## hexagonal GaTa3B4 [P-6m2]
linear response in PBEsol results
electron-phonon coupling strength: 0.40